First-principles data

LAK + Landauer transport predicts that the Σ11 (995)/(-3 -3 13)[1-10] asymmetric tilt grain boundary in fcc Ir (remark: the same calculation in r2SCAN missed its lab check) has an ASR (area-specific resistance) of 0.549 fΩ m², a ⟨R⟩ for electrons impinging from the (995) grain of 50.6 %, a ⟨R⟩ for electrons impinging from the (-3 -3 13) grain of 53.0 % and a G/A (Landauer) of 0.9434 ×10¹⁵ S/m².

LAK + Landauer transport predicts that the Ti-terminated rock-salt TiN(111) / CsCl-type RuAl(110) junction (sequence from the lowest layer up, 10:6 near-coincidence of surface cells, strains within 1.2%, 19° rotation between one crystal's close-packed rows and the next's) (remark: the same calculation in r2SCAN missed its lab check on sharp joins of pure metals; an idealized interface) has an ASR (area-specific resistance) of 1.57 fΩ m², an avg. electron reflectance as seen from the bottom TiN side of 67.2 %, a ⟨R⟩ from the top RuAl side of 68.3 % and a G/A (Landauer) of 0.4320 ×10¹⁵ S/m².

r²SCAN + Landauer transport predicts that the face-centred cubic Cu(111) / O / face-centred cubic Cu(111) stack with O at 3 × 10¹⁴ cm⁻² (stack order from bottom to top, close-packed directions parallel, twin-related electrodes) (remark: this method missed its lab check on sharp joins of pure metals; an idealized interface) has an ASR (area-specific resistance) of 0.345 fΩ m², a mean electron reflection probability of 27.8 % and a G/A (Landauer) of 0.8059 ×10¹⁵ S/m².

r²SCAN + Landauer transport predicts that the Sc-rich antiphase boundary on (1 0 1) with displacement vector 1/2[1 -1 0] in L12 Al3Sc (remark: this method missed its lab check on pure metals' clean boundaries) has an ASR (area-specific resistance) of 1.33 fΩ m², a mean electron reflection probability of 43.3 % and a G/A (Landauer) of 0.3247 ×10¹⁵ S/m².

PBEsol + Landauer transport gives the (109) symmetric tilt boundary with tilt axis [010] in C11b MoSi2 (remark: the same calculation in r2SCAN missed its lab check on pure metals' clean boundaries; sensitive to the cell, as the crystal has few channels) an ASR (area-specific resistance) of 7.75 fΩ m², a mean electron reflection probability of 53.6 % and a G/A (Landauer) of 0.06918 ×10¹⁵ S/m².

r²SCAN + Landauer transport gives the Ir-on-Al point defect in the 52.2° asymmetric (3 -4 0)//(2 -11 10) Σ75 grain boundary of IrAl (CsCl structure) (minimum-energy configuration among those tested, 5.95 antisite atoms/nm²) (remark: this method missed its lab check on pure metals' clean boundaries; may not be converged) an ASR (area-specific resistance) of 9.20 fΩ m², a ⟨R⟩ for electrons impinging from the (3 -4 0) grain of 73.8 %, a ⟨R⟩ for electrons impinging from the (2 -11 10) grain of 74.1 % and a G/A (Landauer) of 0.08043 ×10¹⁵ S/m².

r²SCAN + Landauer transport predicts that the Σ7 (111) twist grain boundary in fcc Ag (remark: this method missed its lab check) has an ASR (area-specific resistance) of 0.0883 fΩ m², a mean electron reflection probability of 7.10 % and a G/A (Landauer) of 0.8043 ×10¹⁵ S/m².

PBEsol + Landauer transport gives the (107) symmetric tilt boundary with tilt axis [010] in C11b WSi2 (remark: the same calculation in r2SCAN missed its lab check on pure metals' clean boundaries; sensitive to the cell, as the crystal has few channels) an ASR (area-specific resistance) of 9.00 fΩ m², a mean electron reflection probability of 59.7 % and a G/A (Landauer) of 0.06631 ×10¹⁵ S/m².

PBEsol + Landauer transport gives the Σ27 (552)[1-10] symmetric tilt grain boundary in bcc W (remark: the same calculation in r2SCAN missed its lab check) an ASR (area-specific resistance) of 1.57 fΩ m², a mean electron reflection probability of 58.9 % and a G/A (Landauer) of 0.3745 ×10¹⁵ S/m².

r²SCAN + Landauer transport gives the Σ11 (113) twin boundary in B20 CoSi (remark: this method missed its lab check on pure metals' clean boundaries; sensitive to the cell, as the crystal has few channels; may not be converged) an ASR (area-specific resistance) of 49.1 fΩ m², a mean electron reflection probability of 76.4 % and a G/A (Landauer) of 0.01555 ×10¹⁵ S/m².

PBEsol + Landauer transport predicts that the CsCl-type NiAl(110) / CsCl-type RhAl(110) junction (stacking listed from the bottom, up to 2% strain, close-packed rows aligned) (remark: the same calculation in r2SCAN missed its lab check on sharp joins of pure metals; an idealized interface) has an ASR (area-specific resistance) of 2.21 fΩ m², an avg. electron reflectance as seen from the bottom NiAl side of 74.1 %, a ⟨R⟩ from the top RhAl side of 41.6 % and a G/A (Landauer) of 0.2621 ×10¹⁵ S/m².

PBEsol + Landauer transport gives the Cu(111) (A1)/Ru(0001) (A3) interphase boundary containing 14.9 O atoms nm⁻² (sequence from the lowest layer up, 13:12 near-coincidence of surface cells, strains within 1.4%, 16° rotation between one crystal's close-packed rows and the next's) (remark: the same calculation in r2SCAN missed its lab check on sharp joins of pure metals; an idealized interface) an ASR (area-specific resistance) of 2.91 fΩ m², an average electron reflection coefficient, incident from the bottom Cu of 75.3 %, a ⟨R⟩ for electrons impinging from the top Ru lead of 84.1 % and a G/A (Landauer) of 0.2736 ×10¹⁵ S/m².

PBEsol + Landauer transport gives the C11b MoSi2(110) / one sheet of graphene / C11b MoSi2(110) junction (bottom to top, 4:13:4 surface-cell match, max strain 1.1%, close-packed rows of each layer rotated 16° then 16° from the layer below, zigzag rows for the sheet) (remark: the same calculation in r2SCAN missed its lab check on sharp joins of pure metals; an idealized interface; sensitive to the cell, as the crystal has few channels) an ASR (area-specific resistance) of 11.8 fΩ m², a mean electron reflection probability of 59.3 % and a G/A (Landauer) of 0.05007 ×10¹⁵ S/m².

LAK + Landauer transport gives the fcc Rh(111)/CsCl-type RhAl(110) interface (stack given from the bottom up, 10/5 in-plane cell matching, maximum strain 2.4%, parallel close-packed rows) (remark: the same calculation in r2SCAN missed its lab check on sharp joins of pure metals; an idealized interface) an ASR (area-specific resistance) of 2.40 fΩ m², an average electron reflection coefficient, incident from the bottom Rh of 88.6 %, a ⟨R⟩ from the top RhAl side of 34.3 % and a G/A (Landauer) of 0.2556 ×10¹⁵ S/m².

PBEsol + Landauer transport predicts that the Σ33 (714)[11-2] symmetric tilt grain boundary in fcc Al (remark: the same calculation in r2SCAN missed its lab check) has an ASR (area-specific resistance) of 0.347 fΩ m², a mean electron reflection probability of 34.0 % and a G/A (Landauer) of 0.9795 ×10¹⁵ S/m².

LAK + Landauer transport gives the Σ5 (430)/(100)[001] asymmetric tilt grain boundary in CsCl-type RuAl (remark: the same calculation in r2SCAN missed its lab check on pure metals' clean boundaries) an ASR (area-specific resistance) of 2.16 fΩ m², a ⟨R⟩ for electrons impinging from the (430) grain of 74.8 %, a ⟨R⟩ for electrons impinging from the (100) grain of 72.9 % and a G/A (Landauer) of 0.3411 ×10¹⁵ S/m².

PBEsol + Landauer transport gives the fcc Cu(111) / C49 HfSi2(001) junction (listed from the bottom up, matched at 19:4 surface cells, strained by up to 1.9%, each crystal's close-packed rows turned from the last one's by 1°) (remark: the same calculation in r2SCAN missed its lab check on sharp joins of pure metals; an idealized interface; may not be converged) an ASR (area-specific resistance) of 5.09 fΩ m², an average electron reflection coefficient, incident from the bottom Cu of 86.8 %, a ⟨R⟩ from the top HfSi2 side of 64.1 % and a G/A (Landauer) of 0.1481 ×10¹⁵ S/m².

r²SCAN + Landauer transport predicts that the CsCl-type IrAl(110) / 7 atomic planes of N-terminated rock-salt TaN(111) / CsCl-type IrAl(110) junction (listed from the bottom up, matched at 8:12:8 surface cells, strained by up to 3.2%, each crystal's close-packed rows turned from the last one's by 7° then 7°) (remark: this method missed its lab check on sharp joins of pure metals; an idealized interface; a layer is distorted or partly rebuilt; a lower structure may exist) has an ASR (area-specific resistance) of 17.7 fΩ m², a mean electron reflection probability of 83.9 % and a G/A (Landauer) of 0.04731 ×10¹⁵ S/m².

LAK + Landauer transport predicts that the (212) twin boundary of NiSi with the MnP structure (remark: the same calculation in r2SCAN missed its lab check on pure metals' clean boundaries) has an ASR (area-specific resistance) of 1.72 fΩ m², a mean electron reflection probability of 51.5 % and a G/A (Landauer) of 0.2990 ×10¹⁵ S/m².

PBEsol + Landauer transport predicts that the Σ9 (221)[1-10] symmetric tilt grain boundary in rock-salt TiN (remark: the same calculation in r2SCAN missed its lab check on pure metals' clean boundaries) has an ASR (area-specific resistance) of 1.31 fΩ m², a mean electron reflection probability of 63.0 % and a G/A (Landauer) of 0.4808 ×10¹⁵ S/m².

r²SCAN + Landauer transport predicts that the bcc Mo(110)/Mo(110) interface with 7.1 × 10¹⁴ C atoms/cm² between the two sides (layers listed bottom to top, close-packed directions aligned) (remark: this method missed its lab check on sharp joins of pure metals; an idealized interface) has an ASR (area-specific resistance) of 0.826 fΩ m², a mean electron reflection probability of 48.9 % and a G/A (Landauer) of 0.5918 ×10¹⁵ S/m².

PBEsol + Landauer transport predicts that the Σ21 (4-21)[11-2] symmetric tilt grain boundary in rock-salt TaC (remark: the same calculation in r2SCAN missed its lab check on pure metals' clean boundaries) has an ASR (area-specific resistance) of 1.77 fΩ m², a mean electron reflection probability of 65.6 % and a G/A (Landauer) of 0.3702 ×10¹⁵ S/m².

LAK + Landauer transport predicts that the Σ11 (332)[1-10] symmetric tilt grain boundary in bcc Ta (remark: the same calculation in r2SCAN missed its lab check) has an ASR (area-specific resistance) of 0.836 fΩ m², a mean electron reflection probability of 57.7 % and a G/A (Landauer) of 0.6908 ×10¹⁵ S/m².

LAK + Landauer transport predicts that 7 atomic planes of B1 TaN(111), Ta-terminated, between MnP-type PtSi(010) electrodes (bottom-up layer order, 1:4:1 surface meshes in the common cell, largest strain 2.9%, in-plane misorientation of close-packed rows 15° between layers 1 and 2 and 15° between layers 2 and 3) (remark: the same calculation in r2SCAN missed its lab check on sharp joins of pure metals; an idealized interface; a layer is distorted or partly rebuilt) has an ASR (area-specific resistance) of 4.01 fΩ m², a mean electron reflection probability of 62.3 % and a G/A (Landauer) of 0.1553 ×10¹⁵ S/m².